Simulation summary

## amorphous In-Ga-Zn-O (In:Ga:Zn = 2:3:1), Ga atom (with a share of the trapped electrons; neighbours O at 1.85, 1.94 and 2.00 Å; nearest metal Ga at 2.47 Å; 0.93 Å from the defect) at an O vacancy (charge 0; the missing O was bonded to 2 Ga and 1 Zn; nearest metals Ga at 0.9 Å, Ga at 2.0 Å, Zn at 2.2 Å, Zn at 2.9 Å and Ga at 3.2 Å)
HSE06 ΔSCF on r2SCAN geometries results
remark: not checked against measurements; a learned potential made the glass; includes a lasting rearrangement of the glass
ΔEB(Ga 2p) with respect to the pristine-film Ga average: -0.10 eV

## amorphous In-Ga-Zn-O (In:Ga:Zn = 1:1:4), Ga atom (neighbours O at 1.83, 1.85 and 1.87 Å; H at 1.61 Å; nearest metal Zn at 2.97 Å; 1.61 Å from the defect) at an O vacancy holding one H (charge -1; as H on metal; the missing O was bonded to 1 In, 1 Ga and 2 Zn; nearest metals Ga at 1.9 Å, Zn at 2.1 Å, In at 2.4 Å, Zn at 2.6 Å and In at 3.3 Å)
LAK ΔSCF on r2SCAN geometries results
remark: not checked against measurements; a learned potential made the glass; it may ionize in a larger cell; metals trap two of the electrons, and in HSE06 such forms are almost never as stable as charge +1; without the cell's charged background, about 0.2 eV higher per unit of positive charge
ΔEB(Ga 2p) with respect to the pristine-film Ga average: 0.21 eV

## amorphous Ga2O3, Ga atom (with a share of the trapped electrons; neighbours O at 1.95, 1.97 and 1.98 Å; nearest metal Ga at 2.47 Å; 2.58 Å from the defect) at interstitial H (charge -1; as a hydroxyl; nearest metals Ga at 2.4 Å, Ga at 2.4 Å, Ga at 2.6 Å, Ga at 2.6 Å and Ga at 2.6 Å)
r2SCAN ΔSCF results
remark: not checked against measurements; a learned potential made the glass; metals trap two of the electrons; includes a lasting rearrangement of the glass; without the cell's charged background, about 0.2 eV higher per unit of positive charge
ΔEB(Ga 2p) with respect to the pristine-film Ga average: -0.44 eV

## Al0.25Ga0.75N/GaN(0001) with the Al0.25Ga0.75N coherently strained to the substrate, Ga atom (bonded to 4 N at 1.93 to 1.96 Å; 2.4 Å from the defect's centre; 3.5 Å into the GaN from the interface at the Ga face (0001) of GaN) at interstitial H (charge +1; 5.0 Å into the GaN from the interface at the Ga face (0001) of GaN) in a stack
PBEsol ΔSCF on HSE06 geometries results
remark: atoms' shifts narrowly missed their lab check; one small model of the interface; the alloy is an ordered stand-in
defect-induced shift in the Ga 2p binding energy of the same atom: 0.36 eV
Ga 2p ΔBE, initial-state part (with defect minus without, same atom): 0.36 eV
final-state component of the Ga 2p CLS vs. the same atom in the defect-free cell: 0.00 eV